Neutral silicon on the gold site in Au1 N2 Si1 Ti4 (space group P6̄m2) (32-atom cell, from the pure elements) was studied in SOGGA (remark: doubtful: it includes the strain energy of another functional's geometry), where its defect formation energy equals -0.2 eV.

Within PET-OMat-S (machine-learned potential), a neutral tin antisite on the silicon site (site 2 of 7) in monoclinic C$_7$GeSi$_7$Sn (space group Cm) (48 atoms per supercell, pure elements as reference) is found to have a defect formation energy of 2.6 eV.